Calculations on the (101) surface plane of Ba2PdS3 (space group Immm, No. 71) (outermost layer Ba, subsurface S) with r²SCAN+rVV10 yield a surface energy of 0.82 J/m².
With DFT-r2SCAN, we obtain for the (010) surface plane of V3GeN (space group Cmcm, No. 63) (outermost layer Ge, subsurface 2 V) a surface energy of 2.35 J/m².